Computed values

Q: What does LAK give for SSeZn$_2$ (space group No. 115) (biaxial ε$_∥$ = +3%, (001) plane)?
A: The theoretical min. direct gap is 2.264 eV.

Task: estimate the PET-OMAD-S (machine-learned potential) result for Ga2AlAs3 (space group Imm2).
Answer: V/N 23 A^3/atom